- CdPbPSb in I212121: PBEsol cell volume per atom 30.8 Å³/atom
- CaPt2AlSn in P4/nmm, -1% uniaxial strain along [110]: CHGNet 0.3.0 (machine-learned potential) energy relative to the unstrained structure 0.130 meV/atom, uniaxial normal stress (compression negative) -0.202 GPa
- Sr2FeIr4Ge3 in P-4m2, lattice fixed to that of Ca2FeIr4Ge3: r2SCAN average nearest-neighbor distance ⟨dNN⟩ 2.610 Å, avg. NN distance at the Sr site (16 neighbors) 3.251 Å
- Ti3VAl2N2 in P-3m1, ordered P-3m1 structure with 17% unlike-atom pairs: rSCAN average DOS within approximately ±0.4 eV of the Fermi level 0.486 states/eV per atom